CCSD(T)//ωB97X-D3(BJ) run on gas-phase dissociation MoCp(NO) → Mo(NO) + Cp (remark: not checked against measurements; some of this molecule's thresholds have a large triples correction; a ground state's spin is unsure) finished: bond dissociation energy at 0 K = 3.81 eV